With vdW-DF-cx, we obtain for Pb substituting for Al in BeGaAlSe4 (space group I-4) (1 in 8) (remark: doubtful: the moment doesn't fit the electron count, so bands are partly filled on this k-mesh) a total spin moment ms of the cell of 0.732 μ_B and a largest single-site spin moment (m_max) of 0.086 μ_B.

Calculations on Ag substituting for Au in Ca4AuGa3 (space group Pmm2) (1 in 4) with hybrid DFT (HSE06) yield a mean density of states in a window of roughly ±0.4 eV centred on EF of 0.498 states/eV per atom.

Calculations on the point defect Va(Te)^{0} (next to 2 Cd and 2 Hg) in Cd2HgSeTe2 (space group Cm) (36-atom cell) with PBEsol+D3 yield a calculated widest DOS gap near the Fermi level EF of 0.779 eV and a calculated E_gap (HOMO-LUMO) of 0.779 eV.

With rVV10, we obtain for the point defect Sn(Ti) in titanium palladium telluride (TiPdTe4) (space group P-3m1) (1 in 4) an energy of substitution of 1.40 eV.

Calculations on intermetallic Pt5Ni4(100) surface (space group C2/m) (8.0 Å film) with PBEsol+DMFT yield a highest long-lived on-site d-electron moment in the paramagnetic (PM) phase of 0.672 μ_B, a largest instantaneous d-shell magnetic moment of 1.071 μ_B and a quasiparticle mass enhancement factor m*/mb of 1.954.

Calculations on the (100) surface of CaIn3Bi2 (space group C2/c) (10.6 Å film) with HISS (remark: doubtful) yield a mean density of states in a window of roughly ±0.2 eV centred on EF of 0.359 states/eV per atom.

Measurements on BN (cubic, F-43m) find an electron affinity of -0.3 eV. Calculations on a two-dimensional crystal of h-BN (1 layer) with hybrid DFT (HSE06) yield an electron affinity of 0.95 eV.

Calculations on Cd2HgSe2Te(010) surface (space group Imm2) (11.1 Å film) with hybrid DFT (HSE06) yield an electron affinity of 4.29 eV.